MgSiO3 [Cm] / SevenNet-0 (machine-learned potential) (remark: doubtful: it relaxed to a cell whose proportions differ from the given one's by over 8%) / softest optical mode frequency at q = 0 (negative if unstable) 63.85 cm-1
HoB2 [P6/mmm], +1% biaxial strain in the (0001) plane / LDA / mean magnitude of the group velocity on the Fermi surface 0.522 10⁵ m/s / largest single-site spin moment (m_max) 4.025 μ_B